{"formula": "tetragonal hafnium oxide", "xc": "DFT-PBEsol", "remark": "doubtful: it includes the strain energy of another functional's geometry", "energy difference ΔE with respect to the fluorite structure [meV per atom]": -22.41}
{"formula": "anatase-type zirconia", "xc": "SevenNet-0 (machine-learned potential)", "energy difference ΔE with respect to the fluorite structure [meV per atom]": -48.03}